First-principles data

orthorhombic AlBN2 [Pmc2_1] by MACE-MPA-0 (machine-learned potential) => ΔH_mix relative to AlN (P63mc) and BN (P63mc) 258.3 meV/atom